With optB88-vdW//r²SCAN+rVV10, we obtain for the reaction O-H* + HfCp2Cl2 → O-Hf(C5H5)2Cl* + HCl (HfCp2Cl2 = dichlorobis(cyclopentadienyl)hafnium) at a full inhibitor layer of bis(dimethylamino)dimethylsilane (bound by SiMe2(NMe2)2 + H* → SiC4H12N* + C2H7N; 2.1 per nm²), less one molecule per cell, on amorphous SiO2 surface with an OH density of 4.1 nm⁻² (supercell area of 1.45 nm²) (remark: not checked against measurements; one patch of a glass that a learned potential made; the reference layer relaxed to a lower form; the slab has a lower form) a saddle-point energy relative to the isolated reactants of 0.08 eV, an energy barrier with respect to the adsorbed state of 1.20 eV, a change in transition-state energy on inhibition, inhibited minus uninhibited, most favourable site on each surface of 0.61 eV, a ΔEr for forming the adsorbed products from the non-interacting reactants of -0.43 eV and a ΔE, separated reactants → separated products of -0.20 eV. Calculations on the reaction N-H* + Mo(NtBu)2(NMe2)2 → N-Mo(NtBu)2(NMe2)* + HNMe2 (Mo(NtBu)2(NMe2)2 = bis(tert-butylimido)bis(dimethylamido)molybdenum) at a full inhibitor layer of acetylacetone (enol) (bound by Hacac + NH2* → C5H7O2* + NH3; 3.4 per nm²), less one molecule per cell, on amorphous Si3N4 with 4.3 NH2 and 4.3 NH per nm² (1.16 nm² cell) with r²SCAN+rVV10 (remark: not checked against measurements; from a constrained structure, not a true saddle; its edge-sharing tetrahedra may be unusually reactive; one patch of a glass that a learned potential made; the slab has a lower form) yield a saddle-point energy relative to the isolated reactants of 2.36 eV and a change in transition-state energy on inhibition, inhibited minus uninhibited, most favourable site on each surface of 2.78 eV. Calculations on the reaction HfCp(NMe2)3 → Hf(C5H5)(NMe2)2* + NMe2* (dissociative adsorption) on clean monoclinic HfO2(-111) (surface supercell of 1.31 nm²) with RPBE//r²SCAN+rVV10 (remark: r2SCAN+rVV10 missed its lab check on barriers; a higher saddle may lie on the way; the saddle covers only a later part of the step; the saddle may be that of another motion) yield an energy of the transition state above the separated reactants of 1.15 eV and a reverse barrier height Eb,rev of 0.28 eV. Calculations on the reaction [C8H17S]* + MoCl5 → Cl* + [C8H17S]MoCl4* at a full inhibitor layer of 1-octanethiol (bound by OctSH → C8H17S* + ½ H2; 5.9 per nm²) on bare Mo(110) (1.54 nm² cell) with rev-vdW-DF2//r²SCAN+rVV10 (remark: not checked against measurements; the top may be a constrained point on the way into the layer) yield a saddle-point energy relative to the isolated reactants of 2.16 eV. Calculations on the reaction [C4H9O3P]H* + Hf(NMe2)4 → [C4H9O3P]Hf(NMe2)3* + HNMe2 (Hf(NMe2)4 = tetrakis(dimethylamido)hafnium) at a full inhibitor layer of butylphosphonic acid (bound by BuPO3H2 → PC4H10O3* + ½ H2; 5.6 per nm²), less one molecule per cell, on TiN(100) (clean surface) (supercell area of 1.78 nm²) with rev-vdW-DF2//r²SCAN+rVV10 (remark: not checked against measurements; an unconfirmed saddle) yield a saddle-point energy relative to the isolated reactants of 1.49 eV and an energy barrier with respect to the adsorbed state of 2.00 eV. Calculations on the reaction HfCp2Cl2 → Hf(C5H5)2Cl* + Cl* (HfCp2Cl2 = dichlorobis(cyclopentadienyl)hafnium) at a full inhibitor layer of acetylacetone (enol) (bound by Hacac → C5H7O2* + ½ H2; 2.5 per nm²) on bare Ru(0001) surface (supercell area of 1.57 nm²) with r²SCAN+rVV10 (remark: not checked against measurements; from a constrained structure, not a true saddle; the inhibitors move aside, over an unknown barrier; the top may be a constrained point on the way into the layer) yield a saddle-point energy relative to the isolated reactants of 0.07 eV, an energy barrier with respect to the adsorbed state of 1.03 eV and a change in transition-state energy on inhibition, inhibited minus uninhibited, most favourable site on each surface of 2.32 eV. Calculations on the reaction HfCl4 → HfCl3* + Cl* at a full inhibitor layer of 1-hexene (bound by BuCHCH2 → C6H11* + ½ H2; 3.4 per nm²), less one molecule per cell, on bare W(110) surface (supercell area of 1.48 nm²) with optB88-vdW//r²SCAN+rVV10 (remark: not checked against measurements; the inhibitors move aside, over an unknown barrier; the top may be a constrained point on the way into the layer) yield a saddle-point energy relative to the isolated reactants of -0.49 eV and a change in transition-state energy on inhibition, inhibited minus uninhibited, most favourable site on each surface of 1.95 eV. With HSE06-D3(BJ)//r²SCAN+rVV10, we obtain for the reaction O-H* + Ru(cymene)(chd) → O-Ru(chd)(cymene·H)* (Ru(cymene)(chd) = (1,3-cyclohexadiene)(p-cymene)ruthenium) on amorphous Al2O3 surface with an OH density of 7.2 nm⁻² (supercell area of 1.11 nm²) (remark: r2SCAN+rVV10 missed its lab check on barriers; a lower path may exist; an approximate top, which may be no true saddle; crowded by its periodic images; one patch of a glass that a learned potential made; the slab has a lower form) a saddle-point energy relative to the isolated reactants of 0.90 eV.